| Compound | Symmetry | Case | Method | Remark | Result |
|---|---|---|---|---|---|
| amorphous HfO$_2$ film on amorphous InGaZnO$_4$ | - | O atom (bonded to 3 Hf at 2.06 to 2.12 Å; 3.3 Å from the defect's centre; 1.8 Å into the amorphous HfO2 from the interface) at interstitial O (charge -2; 1.1 Å into the amorphous InGaZnO4 from the interface) in a stack | PBEsol ΔSCF on HSE06 geometries | atoms' shifts narrowly missed their lab check; one small model of the interface; includes a wider rearrangement of the stack; atoms move off their sites | O 1s chemical shift from the average binding energy in the bulk-like region of the amorphous HfO$_2$ in the absence of the defect -0.37 eV; initial-state term of the O 1s XPS chemical shift, measured from the mean peak position within the amorphous HfO$_2$ layer of the model without the defect -0.36 eV; core-hole relaxation contribution to the O 1s chemical shift vs. the defect-free a-HfO$_2$ interior average -0.01 eV |
| amorphous ternary oxide containing gallium and zinc in a mole ratio of 1 to 1 | - | O atom (neighbours Ga at 1.83 Å (which has 4 O), Ga at 1.87 Å (4 O), Zn at 2.07 Å (4 O)), pristine, quenched model 6 | HSE06 ΔSCF on r²SCAN geometries | not checked against measurements; a learned potential made the glass | O 1s BE shift vs. mean O BE of the defect-free film 0.33 eV |
| amorphous Ta$_2$O$_5$ with a surface OH density of 4.7 nm⁻² | - | O atom (in C7H12HfNO; bonded to H and Hf, and to Ta of the surface) of the adsorbed product of the step O-Hf(C5H5)(NMe2)2* + H2O → O-Hf(C5H5)(NMe2)(OH)* + HNMe2 (earlier: HfCp(NMe2)3 binds at O-H and loses NMe2 as HNMe2), coverage = 0.79/nm2 | HSE06 ΔSCF on r²SCAN+rVV10 geometries | not checked against measurements; one small patch, and a learned potential made the glass; the surface is metastable, as it has a lower form; the product may have lower forms | ΔE$_B$(O 1s) relative to O bound to 2 H in H$_2$O(g) -3.10 eV |
| a-InGaZnO$_4$ model prepared by cooling at 3 K/ps | - | O atom (neighbours Ga at 1.86 Å (which has 4 O), Ga at 1.86 Å (5 O), Zn at 1.93 Å (4 O)), pristine, quenched model 6 | HSE06 ΔSCF on r²SCAN geometries | not checked against measurements; a learned potential made the glass | O 1s BE shift vs. mean O BE of the defect-free film 0.13 eV |
| amorphous ternary oxide containing gallium and zinc in a mole ratio of 5 to 1 | - | O atom (of a hydroxyl; neighbours Ga at 1.89 Å (which has 4 O), Ga at 1.92 Å (4 O); H at 0.972 Å; 0.97 Å from the defect) at interstitial H (charge +1; as a hydroxyl; nearest metals Ga at 2.4 Å, Ga at 2.5 Å, Ga at 2.9 Å, Ga at 3.1 Å and Zn at 3.3 Å) | HSE06 ΔSCF on r²SCAN geometries | a learned potential made the glass; without the cell's charged background, about 0.2 eV higher per unit of positive charge | O 1s BE shift vs. mean O BE of the defect-free film 2.10 eV |
| monoclinic HfO2(010) between TiN(001) electrodes with 3.7 more O per nm² | - | O atom (bonded to 1 Ti at 1.87 Å and 2 Hf at 2.07 to 2.27 Å; 2.0 Å from the defect's centre; 2.1 Å into the monoclinic HfO2(010) from the electrode's outer plane) at a Ti vacancy (in the electrode's outer plane) in a stack | LAK ΔSCF on r²SCAN geometries | atoms' shifts narrowly missed their lab check; one small model of the interface; includes a wider rearrangement of the stack; atoms move off their sites | ΔE$_B$(O 1s) relative to the same atom in the defect-free system 0.50 eV |
| Mo(110)/m-HfO$_2$(010)/Mo(110) (+5.6 O/nm²) | - | O atom (bonded to 2 Hf at 2.10 to 2.11 Å and 2 Mo at 2.12 to 2.18 Å; 2.6 Å from the defect's centre; 1.7 Å into the monoclinic HfO2(010) from the electrode's outer plane) at interstitial O (1.5 Å outside the electrode's outer plane) in a stack | r²SCAN ΔSCF | atoms' shifts narrowly missed their lab check; one small model of the interface | ΔE$_B$(O 1s) relative to the same atom in the defect-free system -0.13 eV |
| amorphous Al$_2$O$_3$ film on amorphous In$_3$GaZn$_2$O$_8$ | - | O atom (bonded to 1 H at 0.97 Å, 1 Al at 2.08 Å, 1 Zn at 2.08 Å and 1 Ga at 2.12 Å; bonded to the added H; 0.6 Å into the amorphous In3GaZn2O8 from the interface) at Ti on In's site with added H (charge +2; 1.9 Å into the amorphous In3GaZn2O8 from the interface) in a stack | HSE06 ΔSCF | atoms' shifts narrowly missed their lab check; one small model of the interface | O 1s chemical shift from the average binding energy in the bulk-like region of the amorphous In$_3$GaZn$_2$O$_8$ in the absence of the defect 2.48 eV |
| monoclinic HfO2 | P21/c | Sn on Hf's site next to interstitial Li, charge -1, atom: O with 1 Li at 1.93 Å and 3 Hf at 2.14 to 2.25 Å, 1.9 Å from the defect | PBEsol ΔSCF on r²SCAN geometries | such values missed their lab check | O 1s core-level shift relative to the same site in the perfect crystal -0.68 eV; O 1s BE shift referenced to the mean over O sites in the pristine host -0.44 eV |
| 4H-SiC(11$\bar{2}$0) with an overlayer of SiO$_2$ | - | O atom (bonded to 3 Si at 1.81 to 1.84 Å; 0.4 Å from the defect's centre; 2.6 Å into the 4H-SiC from the interface) at a C vacancy (charge 0; 2.2 Å into the 4H-SiC from the interface) in a stack | HSE06 ΔSCF | atoms' shifts narrowly missed their lab check; one small model of the interface; atoms move off their sites; includes this model's interface dipole | O 1s chemical shift from the average binding energy in the bulk-like region of the amorphous SiO$_2$ in the absence of the defect 0.82 eV |